At the r2SCAN meta-GGA level, CuRu₄Zr₅ in No. 123 shows a resistivity times mean free path along worst axis of 31.7 ×10⁻¹⁶ Ω m². According to r2SCAN meta-GGA, Ce2MgNi2 in P4/mbm has a resistivity times mean free path along worst axis of 17.0 ×10⁻¹⁶ Ω m² and a spin polarisation of current of -30 %. At the r2SCAN meta-GGA level, FeNi₆Pd in No. 123 shows a resistivity times mean free path along worst axis of 9.44 ×10⁻¹⁶ Ω m² and a spin polarisation of current of 58 %. According to r2SCAN meta-GGA, AgAl₄Ba₂Ga₃ in No. 115 has a resistivity times mean free path along worst axis of 49.6 ×10⁻¹⁶ Ω m². According to r2SCAN meta-GGA, BiC₂Hf₄Se in No. 187 has a resistivity times mean free path along worst axis of 62.0 ×10⁻¹⁶ Ω m². According to r2SCAN meta-GGA, AgAu₂Ba₃ in No. 65 has a resistivity times mean free path along worst axis of 16.5 ×10⁻¹⁶ Ω m². At the r2SCAN meta-GGA level, FePa₂Pt₃Si₄ in No. 115 shows a resistivity times mean free path along worst axis of 51.2 ×10⁻¹⁶ Ω m². At the r2SCAN meta-GGA level, Cu7Ag in P4/mmm shows a resistivity times mean free path along worst axis of 7.79 ×10⁻¹⁶ Ω m². According to r2SCAN meta-GGA, Co₆ScTi₅ in No. 71 has a resistivity times mean free path along worst axis of 15.3 ×10⁻¹⁶ Ω m² and a spin polarisation of current of 49 %. At the r2SCAN meta-GGA level, NiPd₃Se₄ in No. 84 shows a resistivity times mean free path along worst axis of 831 ×10⁻¹⁶ Ω m². According to r2SCAN meta-GGA, Hf2ZrFe4Si4 in Immm has a resistivity times mean free path along worst axis of 33.6 ×10⁻¹⁶ Ω m². According to r2SCAN meta-GGA, RuRhPd in P4/nmm has a resistivity times mean free path along worst axis of 11.1 ×10⁻¹⁶ Ω m². At the r2SCAN meta-GGA level, RuSc₂Zn in No. 123 shows a resistivity times mean free path along worst axis of 11.3 ×10⁻¹⁶ Ω m². At the r2SCAN meta-GGA level, As₂HfSi₂Ta in No. 99 shows a resistivity times mean free path along worst axis of 66.7 ×10⁻¹⁶ Ω m². According to r2SCAN+U, Ag₆Cu₃F₁₄ in No. 1 has a resistivity times mean free path along worst axis of 848 ×10⁻¹⁶ Ω m² and a spin polarisation of current of -100 %. According to r2SCAN meta-GGA, Sc3Pt3Zn in Cmcm has a resistivity times mean free path along worst axis of 40.7 ×10⁻¹⁶ Ω m². According to r2SCAN meta-GGA, Au₂La₆Zn in No. 71 has a resistivity times mean free path along worst axis of 31.3 ×10⁻¹⁶ Ω m². According to r2SCAN meta-GGA, Ag₂AlMg₈ in No. 44 has a resistivity times mean free path along worst axis of 18.5 ×10⁻¹⁶ Ω m². According to r2SCAN meta-GGA, AlCuHf in No. 189 has a resistivity times mean free path along worst axis of 35.4 ×10⁻¹⁶ Ω m². According to r2SCAN meta-GGA, Ca₂CuGa₂ in No. 12 has a resistivity times mean free path along worst axis of 40.9 ×10⁻¹⁶ Ω m². At the r2SCAN meta-GGA level, Ga₂LaPt₂Zn in No. 164 shows a resistivity times mean free path along worst axis of 40.3 ×10⁻¹⁶ Ω m². At the r2SCAN meta-GGA level, CuP₂Ti in No. 129 shows a resistivity times mean free path along worst axis of 33.7 ×10⁻¹⁶ Ω m². According to r2SCAN meta-GGA, La₆MgSc in No. 123 has a resistivity times mean free path along worst axis of 23.7 ×10⁻¹⁶ Ω m². According to r2SCAN meta-GGA, MgPd₄Sb₂ in No. 123 has a resistivity times mean free path along worst axis of 10.1 ×10⁻¹⁶ Ω m².